Computed values

r²SCAN+U predicts that Mg30NiFeO32 [P4/mmm] has a Vzz(Ni) of 0.35 ×10²¹ V/m², an electric field gradient asymmetry η at the nickel nucleus of 0.00, an unsigned quadrupole coupling constant (QCC) of Ni of 1.36 MHz, a highest Ni NQR frequency of 0.678 MHz, a Vzz(Fe) of 18.2 ×10²¹ V/m² and an electric field gradient asymmetry η at the iron nucleus of 0.00.
r2SCAN meta-GGA gives YPt6Cu6 [Immm] a Vzz(Y) of -3.36 ×10²¹ V/m² and an electric field gradient asymmetry η at the yttrium nucleus of 0.81.
r2SCAN meta-GGA gives ZrMoMn4 [F-43m] a Vzz(Zr) of 2.48 ×10²¹ V/m², an electric field gradient asymmetry η at the zirconium nucleus of 0.63, an unsigned quadrupole coupling constant (QCC) of Zr of 10.5 MHz, a highest Zr NQR frequency of 2.96 MHz, a Vzz(Mo) of -1.24 ×10²¹ V/m² and an electric field gradient asymmetry η at the molybdenum nucleus of 0.63.
r²SCAN+rVV10 gives Rb2TcBr2Cl4 [I4/mmm] a Vzz(Cl) of 14.1 ×10²¹ V/m², an electric field gradient asymmetry η at the chlorine nucleus of 0.00, an unsigned quadrupole coupling constant (QCC) of Cl of 27.8 MHz and a highest Cl NQR frequency of 13.9 MHz.